## Al3V5(100) (space group I4/mmm, tetragonal), 3.7 Å thin film
PET-OMAD-S (machine-learned potential) results
γ_surf: 1.98 J/m2

## IrO3 (space group R-3c), neutral O interstitial, 32-atom cell
DFT-LDA results
DOS within ~0.4 eV of EF: 0.547 states/eV per atom

## LaIrRhSb2 (space group P4/nmm), neutral Sb-on-Rh antisite, 30-atom cell
r2SCAN meta-GGA results
mean outward NN displacement Δr around the defect: 0.279 Å
maximum atomic displacement in the host lattice: 0.513 Å

## MgMn2Te4 (space group I4_1/amd, tetragonal)
PBEsol+DMFT results
largest paramagnetic-state d-shell local moment at long times: 3.955 μ_B
max. d-shell μ_inst: 4.060 μ_B

## Ba2O4Sc(100) (space group I4/mmm, tetragonal), 8.3 Å thin film
MACE-MPA-0 (machine-learned potential) results
γ_surf: 0.64 J/m2

## Mg2Ni2Sc3(110) (space group Cmmm, orthorhombic), 10.8 Å thin film
DFT (PBEsol) results
total magnetic moment per atom: 0.06 Bohr magnetons per atom

## Nb5Ti(100) (space group Cmmm, orthorhombic), 4.6 Å thin film
HSE06 hybrid DFT results
DOS within ~0.2 eV of EF: 1.062 states/eV per atom

## Cu3NiPt2(001) (space group I4_1/amd, tetragonal), 16.5 Å thin film
r²SCAN+rVV10 results
γ_surf: 2.28 J/m2

## pyrite-type O2Rh(111), 8.3 Å thin film
HSE06 hybrid DFT results
remark: doubtful: it includes the strain energy of another functional's geometry
γ_surf: 1.43 J/m2

## Co8MoNb3 (space group Cm, monoclinic), point defect Nb_Co^{×} (site 6 of 6), 36-atom simulation cell, with respect to the elemental phases
r2SCAN meta-GGA results
remark: doubtful: it includes the strain energy of another functional's geometry
E_form: 0.18 eV

## α-MoNiO4, point defect Ru_Ni (site 1 of 2), site fraction 1/4
WC results
calculated highest occupied to lowest unoccupied eigenvalue gap: 0.229 eV

## BiLaRb2Se4 (space group P2/m, monoclinic), point defect Bi_La^{×}, cell size N_atoms = 32
r2SCAN meta-GGA results
mean outward NN displacement Δr around the defect: -0.042 Å
maximum atomic displacement in the host lattice: 0.043 Å

## CuFe4Hf5(110) (space group P4/mmm, tetragonal), 8.7 Å thin film
r2SCAN meta-GGA results
average nearest-neighbour interatomic distance: 2.663 Å
height difference between the highest and lowest nuclei in the film: 6.830 Å
minimum distance between any two atoms: 2.587 Å

## Ba2BiCa2SSb(100) (space group I4mm, tetragonal), 7.8 Å thin film
r2SCAN meta-GGA results
γ_surf: 0.72 J/m2

## K7LiO4 (space group P-43m)
PBEsol+D3(BJ) results
remark: doubtful: it includes the strain energy of another functional's geometry
excess enthalpy over a mechanical mixture of Fm-3m Li2O and Fm-3m K2O: 116.4 meV atom⁻¹

## Al2PSb (space group R-3m, rhombohedral)
PET-MAD-S 1.6 (machine-learned potential) results
mean atomic volume: 19.6 Å³ per atom